{"formula": "GaAl7O12", "sg": "R-3", "case": "(10-11) surface", "xc": "r2SCAN", "surface energy σ [J/m2]": 1.8}
{"formula": "Ag8Zn4MnSc3F28", "sg": "Pm", "xc": "r2SCAN", "cell volume per atom [Å^3/atom]": 14}
{"formula": "MnCoAl2", "sg": "P4/mmm", "xc": "r2SCAN", "transport spin polarization (negative if minority spins dominate) [%]": 27, "minimum plasma frequency over all directions [eV]": 4.14, "largest plasma energy ħω_p along any direction [eV]": 5.82, "ρλ figure of merit [10⁻¹⁶ Ω m²]": 13.3, "resistivity–mean free path product along the most favorable axis [10⁻¹⁶ Ω m²]": 8.9, "worst-axis ρλ product [10⁻¹⁶ Ω m²]": 17.7}
{"formula": "LaFe9Ga4C", "sg": "I4/mcm", "xc": "r2SCAN", "cell volume per atom [Å^3/atom]": 14}
{"formula": "KZnBi", "sg": "P-6m2", "case": "(0001) slab", "xc": "RPBE", "vacuum work function [eV]": 1.7}
{"formula": "Ge2Ta2O7", "sg": "Cmc21", "case": "(010) slab", "xc": "HSE06, as a correction to r2SCAN", "remark": "about 1.0 eV more on a face of like energy; the crystal distorts in a learned potential", "HSE06 electron affinity [eV]": 2.72, "HSE06 E_vac − E_VBM at the most stable surface [eV]": 5.78}
{"formula": "Ag2CdSiSe4", "sg": "I-42m", "case": "(001) surface", "xc": "r2SCAN+rVV10", "remark": "may be polar", "surface energy σ [J/m2]": 1.1}
{"formula": "anti-CdI2-type Ti2O", "case": "spin-restricted", "xc": "r2SCAN", "calculated energy band gap [eV]": 0.0}